Calculated properties

## Ni8Sn2Sb (space group Immm), (001) surface, 10.9 Å film
LDA results
remark: doubtful: it includes the strain energy of another functional's geometry
surface energy: 2.2 J/m2